[DFT-HSE06] SiO2 layer on the (111) surface of silicon, Si atom (bonded to 4 Si at 2.31 to 2.54 Å; 2.5 Å from the defect's centre; 1.6 Å into the Si from the interface) at interstitial H (charge -1; 0.6 Å into the amorphous SiO2 from the interface) in a stack (remark: one small model of the interface): IAO atomic charge of silicon in the electronic ground state = -0.25 e
[DFT-HSE06] model 3 of a 4H-SiC slab with SiO2-covered polar surfaces, Si atom (bonded to 4 O at 1.59 to 1.62 Å; 4.3 Å into the amorphous SiO2 from the interface at the Si face (0001) of 4H-SiC) in a stack (remark: one small model of the interface): IAO atomic charge of silicon in the electronic ground state = 1.84 e